Calculated properties

MS1 gives Fe$_{4}$Ir (No. 87) a net magnetic moment μ of 2.12 μB per atom.
rVV10 gives Cr$_{2}$OSBr$_{2}$ (No. 59) (P = 1 GPa) a net magnetic moment μ of 1.00 μB per atom.
DFT-r2SCAN gives Fe$_{3}$Ni (No. 71) (P = 2 GPa) a net magnetic moment μ of 2.25 μB per atom.
TPSSh predicts that MgVI$_{4}$ (No. 12) (spin-parallel state) has a net magnetic moment μ of 0.50 μB per atom.
DFT-r2SCAN predicts that NdNiAl2 (Cmcm) (-2% uniaxial strain along [001]) has a net magnetic moment μ of 0.88 μB per atom.
In experiments on VCo2Ga (Fm-3m), the saturation moment per atom is 0.49 μB. WC gives full-Heusler VCo$_{2}$Ga a net magnetic moment μ of 0.50 μB per atom.
DFT-r2SCAN gives ErZr$_{2}$Ga$_{4}$ (No. 139) a net magnetic moment μ of 0.46 μB per atom.
LAK predicts that Co$_{4}$AgFe (No. 25) has a net magnetic moment μ of 1.70 μB per atom.